Task: estimate the LDA result for RuNiAl [#156] (constrained to the CoNiAl lattice).
Answer: average DOS within approximately ±0.2 eV of the Fermi level 0.941 states/eV per atom

Task: estimate the HSE06 result for ordered Ba$_{0.25}$Ca$_{0.75}$Te [#65].
Answer: atomic volume 35.3 Å^3/atom

Q: What does PBEsol give for La$_{2}$Co$_{4}$SiGeN$_{2}$ [#38] (FM)?
A: The atomic volume is 13.8 Å^3/atom.

Task: estimate the PBEsol result for MgPdAu$_{6}$ [#139] (under biaxial strain of -2.4% in the (001) plane, other dimensions fixed).
Answer: reflectance (589 nm) 60.97 %, index of refraction at 589 nm 1.922, extinction coefficient κ (λ = 589 nm) 3.341, index of refraction at 193 nm 1.536 and extinction coefficient κ (λ = 193 nm) 1.516